Calculations on LaHCl (R-3m) with r2SCAN+rVV10 yield a ΔH_f of -1.69 eV per atom.
Calculations on NdScTe3 (Cmcm) with LDA yield a ΔH_f of -1.38 eV per atom.
Calculations on CoPt3 (Pm-3m) with r²SCAN yield a ΔH_f of -0.13 eV per atom.
Calculations on AlSi5As8 (P-42m) with r²SCAN yield a ΔH_f of -0.08 eV per atom.
Calculations on NiLa₄N (Cmcm) with r²SCAN yield a ΔH_f of -0.57 eV per atom.
Calculations on OsSrO₅ (P2₁2₁2₁) with r2SCAN+rVV10 yield a ΔH_f of -1.75 eV per atom.
Calculations on Pb2HfO6 (Pbcn) with HSE06+D3 yield a ΔH_f of -1.74 eV per atom.
With r2SCAN+rVV10, we obtain for PdNiO₄ (P2₁/c) a ΔH_f of -0.67 eV per atom.